With PBE, we obtain for orthorhombic TaWO<sub>4</sub> (Cmmm, orthorhombic) (remark: doubtful) a density of states N(E) averaged over approximately E<sub>F</sub> ± 0.2 eV of 0.445 states/eV per atom. Experiment gives NbN (phase not stated) a formation enthalpy of -1.22 eV/atom (298 K). Calculations on delta′-NbN (P63/mmc) with PBEsol yield a ΔE<sub>f</sub> of -1.4 eV atom⁻¹. Calculations on Fe2IrPd (P4/mmm) (+0.8% biaxial strain in the (001) plane) with r2SCAN yield a largest local magnetic moment (spin contribution) of 3.275 μB. With r2SCAN, we obtain for trigonal Pb<sub>2</sub>ZnSeTe<sub>2</sub> (P3m1, trigonal) (at 1.5 GPa) a relative volume change of -6.475 %. With PET-OMAD-S (machine-learned potential), we obtain for tetragonal Cu<sub>6</sub>InSn (P4/mmm, tetragonal) (-1% biaxial strain in the (001) plane) a strain energy per atom of 0.972 meV atom⁻¹ and a half-trace of the in-plane stress tensor (compression negative) of -1.167 GPa. With PET-OMat-S (machine-learned potential), we obtain for trigonal ScCoTeSe (P3m1, trigonal) a V/N of 21 Å³ per atom. Calculations on Y2ScAlN4 (I4/mmm) with HSE03 yield a calculated bandgap of 1.3 eV. With LDA, we obtain for cubic YTiFe<sub>4</sub> (F-43m, cubic) (remark: doubtful: it includes the strain energy of another functional's geometry) a ΔE<sub>f</sub> of -0.2 eV atom⁻¹. Calculations on NdAlGe (I41md) (+2.4% biaxial strain in the (001) plane) with LDA yield a calculated bandgap of 0.0 eV. With PBEsol, we obtain for orthorhombic PtPdSi<sub>2</sub> (Pmn2<sub>1</sub>, orthorhombic) (+0.8% uniaxial strain along [100]) a density of states N(E) averaged over approximately E<sub>F</sub> ± 0.2 eV of 0.228 states/eV per atom, a strain energy per atom of 0.382 meV atom⁻¹ and a uniaxial stress (+ tensile, − compressive) of 0.924 GPa. With PBE, we obtain for tetragonal Cu<sub>2</sub>GaAlSe<sub>4</sub> (I-4, tetragonal) a V/N of 22 Å³ per atom. With PBE+U, we obtain for Na4V7NiO16 (Pm) a net magnetic moment μ of 0.4 μB per atom.